DFT results

harmonic transition-state theory on optB88-vdW//rev-vdW-DF2 gives the reaction Rh(C2H4)2(acac)* → Rh(C2H4)2* + acac* on Rh(111) precovered with 10.2 O per nm² (1.57 nm² cell, acac: acetylacetonate) (remark: the same calculation in rev-vdW-DF2 missed its lab check on clean surfaces' barriers; may be too fast, as any rise to the separated fragments isn't counted) a log10 of the reactive uptake coefficient at 300 °C, excluding site blocking by the layer of -4.3.
harmonic transition-state theory on r²SCAN+rVV10//rev-vdW-DF2 predicts that the reaction Ru(tmm)(CO)3* → Ru(tmm)(CO)2* + CO* on Ru(10-15) precovered with 8.9 CO per nm² (1.69 nm² cell, tmm: trimethylenemethane) (remark: the same calculation in rev-vdW-DF2 missed its lab check on clean surfaces' barriers; may be too fast, as any rise to the separated fragments isn't counted) has a log10 of the reactive uptake coefficient at 300 °C, excluding site blocking by the layer of 0.0.
harmonic transition-state theory on RPBE//rev-vdW-DF2 predicts that the dissociation of adsorbed HCOOH into adsorbed CHOH and O on CH2CHCHCH2-precovered Mo(110) (1.8 CH2CHCHCH2 per nm²) (surface cell area 1.12 nm²) (remark: the layer has a lower arrangement that the search missed; the barrier may be too high, as the path starts above the reactants' lowest state; any barrier to entering the layer is left out) has a log10 of the reactive uptake coefficient at 300 °C, excluding site blocking by the layer of -2.0.